{"compound": "H2O* → OH* + H* step on the (211) facet of Rh precovered with 1.7 hfac per nm²", "system": "1.78 nm² cell, hfac: hexafluoroacetylacetonate", "method": "rev-vdW-DF2", "remark": "the layer has a lower arrangement that the search missed; counts from the reactant's rearranged layer; the search may have missed a lower arrangement of the layer", "r(O···H) of the scissile bond in the transition structure [Å]": 1.57, "magnitude of the TS imaginary frequency with the slab atoms held fixed [1/cm]": 697, "net adsorbate charge at the transition state from Bader analysis [e]": -0.20, "ZPE difference between transition state and initial state [eV]": -0.21}
{"compound": "H interstitial (H_i) near the interface, m-ZrO2(001) on a-SiO2", "system": "0.7 Å into the amorphous SiO2 from interface 1, bonded to 1 O at charge +1, bonded to 1 Si at charge -1", "method": "HSE", "remark": "one site in one model; its depth differs with its charge", "total spin moment in charge state +1 [Bohr magnetons]": 0.00, "length of the shortest bond formed by the H atom, with O, charge state +1 [Å]": 0.962, "intrinsic atomic orbital (IAO) partial charge of H in charge state +1 [e]": 0.41}
{"compound": "W/o-HfO2/W stack in short circuit ((001)-oriented Pca2_1 film, (110)-oriented metal)", "system": "8 cation planes thick, bcc W strained to fit the film, abrupt single-domain model, polarization counted from cubic fluorite, with 1/2 H added for each outermost cation at its top interface, polarized toward the top interface", "method": "HSE06 band edges on the r²SCAN+rVV10 line-up", "remark": "this method missed its lab check", "EC − EF at the interface that the polarisation points away from [eV]": 2.29, "n-type Schottky barrier with polarisation pointing towards the interface [eV]": 2.62, "EF − EV at the interface that the polarisation points away from [eV]": 3.86, "p-type SBH (polarization into the interface) [eV]": 3.53}
{"compound": "amorphous In-Zn oxide (In:Zn = 1:5)", "system": "O atom (neighbours Zn at 1.96 Å (which has 4 O), Zn at 1.99 Å (4 O), In at 2.12 Å (5 O), Zn at 2.19 Å (5 O)), defect-free, quenched sample 1, rearranged to a lower form, 1 eV broadening, energy scale calibrated to ZnO's measured peak", "method": "r²SCAN with half a core hole", "remark": "such values missed their lab check; a learned potential made the glass", "oxygen K-edge photoabsorption onset (defined by σ reaching 0.25 Mb) [eV]": 531.16, "spectral centroid Ec of the oxygen K-edge absorption in the range 528 to 548 eV [eV]": 538.47, "O K-edge NEXAFS peak position (1st of 3) [eV]": 534.8, "O K-edge NEXAFS peak energy (2nd peak out of 3) [eV]": 537.9, "O K-edge XAS peak energy E_peak (3rd of 3) [eV]": 546.5}
{"compound": "amorphous Ta2O5 with 4.7 OH per nm²", "system": "surface O atom (bonded to 2 H and Ta; donating an H bond to Cl, donating an H bond to O; 1.1 Å below the adsorbate-free surface's top heavy atom) beside reacted SiMe3Cl (split into C3H9Si (on O) and Cl (with no bond to the surface)), coverage 0.79 per nm²", "method": "r²SCAN+rVV10", "remark": "one small patch, and a learned potential made the glass; the surface is metastable, as it has a lower form; other products may be lower", "min. O-H bond distance [Å]": 0.99, "maximum O–H bond length [Å]": 1.01, "bonded O–Ta distance [Å]": 2.15, "donated H-bond length (H···Cl) [Å]": 1.96, "donated H-bond length (H···O) [Å]": 1.84}
{"compound": "rock-salt magnesium oxide", "system": "Ti on the Mg site paired with Li on the Mg site (Ti_Mg–Li_Mg), charge 0, spin 1/2, about Cs symmetry, nucleus: O with 1 Ti at 1.97 Å, 4 Mg at 2.08 to 2.18 Å and 1 Li at 2.24 Å, 1.97 Å from the atom with the most spin", "method": "DD-PBE0 on HSE06 geometries", "¹⁷O isotropic hyperfine coupling constant [MHz]": 3.28, "axial component of the ¹⁷O hyperfine tensor, (A∥ − A_iso)/2 [MHz]": -0.41, "oxygen-17 quadrupole coupling constant (QCC) [MHz]": 0.61, "net unpaired spin inside the atomic Voronoi polyhedron [electrons]": -0.008}
{"compound": "bond scission of adsorbed CHCHCO that gives CHCHC* and O* on iridium (100)", "method": "RPBE//rev-vdW-DF2", "remark": "not checked against measurements", "reaction energy at infinite separation of the adsorbed species [eV]": 0.29}
{"compound": "AlP (F-43m) with C on 6.25% of the P sites (1.5×10²¹ cm⁻³)", "system": "periodic array of neutral dopants, at the undoped r2SCAN lattice, no spin-orbit coupling", "method": "LAK on r²SCAN geometries", "remark": "not checked against measurements", "depth of the Fermi level below the VBM [eV]": 0.195, "EC − EF [eV]": 2.569}
{"compound": "(0001) face of hexagonal-phase La2O3 after hydroxylation, with OH at an areal density of 10.0 nm⁻²", "system": "Cl atom (bonded to La of the surface; accepting 4 H bonds from O) of reacted SiCl4 (split into Cl3Si (on O) and Cl (on La)), coverage 0.83 per nm²", "method": "r²SCAN ΔSCF on r²SCAN+rVV10 geometries", "remark": "not checked against measurements; one of several forms of this termination; the surface is metastable, as it has a lower form; other products may be lower", "ΔBE_initial(Cl 2p3/2) vs. Cl bonded to Si in SiCl4(g) [eV]": -4.16}
{"compound": "Ag at the coincidence interface of Mo(110) with two sheets of graphene", "system": "one solute atom per 1.12 nm², matched at 16:22 surface cells, rotated by 6.2°, graphene strained by -0.1% and -2.6%", "method": "r²SCAN+rVV10", "remark": "the same calculation in r2SCAN missed its lab check; an idealized interface, with no sites tried inside the graphene", "strengthening/embrittling energy per solute atom in the Rice-Wang model (solute on the cleaved graphene face, embrittling when negative) [eV]": 2.26, "change in the ideal work of adhesion per unit area, solute on the graphene fracture surface [J m⁻²]": 0.32}
{"compound": "Ti3SiC2", "space_group": "P63/mmc", "system": "Os migration by the vacancy mechanism, on Si's site, paired with a vacancy of Si", "method": "optB86b-vdW on r²SCAN geometries", "remark": "not checked against measurements; activation energies built on it missed their lab check", "in-plane migration barrier, (001) plane [eV]": 0.77, "highest saddle-point energy for solute jumps, relative to the most stable solute–vacancy pair [eV]": 0.54}
{"compound": "zinc-blende ZnTe", "system": "N on the Te site paired with Al on the Zn site (N_Te–Al_Zn), charge 0, C3v symmetry, local vibrational mode: the 4th highest of 4 found about its light atoms, 2-fold degenerate", "method": "r²SCAN", "remark": "further local modes may be missing", "wave number within the harmonic approximation [1/cm]": 256}
{"compound": "Ge at the Cu/TaN coincidence phase boundary, (111) plane of Cu against the N-terminated (0001) plane of WC-type TaN", "system": "one solute atom per 0.66 nm², matched at 4:3 surface cells, rotated by 30°, TaN strained by -0.6% and -0.6%", "method": "GGA-PBEsol", "remark": "not checked against measurements; an idealized interface, with no sites tried inside the TaN", "segregation energy at the most stable site, relative to a substitutional site in bulk Cu (negative = favorable segregation) [eV]": -0.05}
{"compound": "bixbyite In2O3", "space_group": "Ia-3", "system": "Zn on In's site next to interstitial F, charge -1, spin 1/2, on the In site with 6 O at a mean 2.18 Å, about C1 symmetry, nucleus: In with 6 O at 2.11 to 2.24 Å, 3.53 Å from the atom with the most spin", "method": "DD-PBE0 on HSE06 geometries", "remark": "the isotropic part lacks core polarization", "isotropic part of the ¹¹⁵In hyperfine interaction [MHz]": -16.9, "¹¹⁵In dipolar hyperfine coupling T (A∥ = A_iso + 2T) [MHz]": 0.40}
{"compound": "Si vacancy near the interface of a Hf0.5Zr0.5O2/SiO2 stack on Si(001)", "system": "7.2 Å into the Si from interface 1, the upper (001) face of Si against SiO2, at a site bonded to 4 Si", "method": "HSE", "remark": "one site in one model; a nearby site is lower; a lower state of another sort isn't counted; the defect moves or rebonds away from this site; this method missed its lab check", "disproportionation energy U_eff for 2 D^q → D^(q+1) + D^(q−1), q = 0 [eV]": 0.28, "disproportionation energy U_eff for 2 D^q → D^(q+1) + D^(q−1), q = -1 [eV]": 0.42}
{"compound": "non-crystalline In-Ga oxide of metal composition In:Ga = 3:1", "system": "O atom (bonded to 3 In and 1 Ga at 1.92 to 2.49 Å), defect-free, quenched sample 8", "method": "r²SCAN with semicore states", "remark": "such values missed their lab check; a learned potential made the glass", "¹⁷O NMR quadrupolar coupling parameter C_Q [MHz]": 2.69}